Computed values

titanium vanadium germanide Ti3V2Ge3 in P6_3/mcm, ε_[0001] = -0.8%, uniaxial / DFT (r2SCAN) / mean transverse strain ε_trans: 0.085 %
copper indium selenide CuInSe2 in R3m, ε_[11-20] = +1%, uniaxial / DFT-PBEsol / mean transverse strain ε_trans: -0.348 %
chalcopyrite MgSiP2 in I-42d, +0.8% uniaxial strain along [001] / DFT-PBEsol / mean transverse strain ε_trans: -0.293 %
gallium aluminum oxide GaAlO3 in R-3, ε_[0001] = +1.2%, uniaxial / DFT-PBE / mean transverse strain ε_trans: -0.236 %
yttrium gallium nitride YGaN2 in P-4m2, ε_[001] = +0.75%, uniaxial / DFT-PBE / mean transverse strain ε_trans: -0.296 %
Co-Ag compound CoAg in P-6m2, ε_[1-100] = -3.6%, uniaxial / DFT-PBEsol / mean transverse strain ε_trans: 1.365 %
In6N2As3Sb in P3m1, -2% uniaxial strain along [11-20] / DFT (LDA) / mean transverse strain ε_trans: 0.698 %
Pb2NbTiO6 in P4/mmm, +3% uniaxial strain along [110] / DFT-PBE / mean transverse strain ε_trans: -0.957 %
1:2 ordered perovskite Ba3MgNb2O9, ε_[0001] = -1.2%, uniaxial / DFT (r2SCAN) / mean transverse strain ε_trans: 0.260 %
WVS4 in P-6m2, +0.5% uniaxial strain along [1-100] / PBE+D3(BJ) / mean transverse strain ε_trans: -0.081 %
magnesium zinc sulfide MgZn4S5 in R3m, ε_[11-20] = -3.6%, uniaxial / DFT (r2SCAN) / mean transverse strain ε_trans: 1.021 %
barium zirconium titanium oxide Ba2ZrTiO6 in P4/mmm, ε_[110] = +1.2%, uniaxial / DFT-PBE / mean transverse strain ε_trans: -0.278 %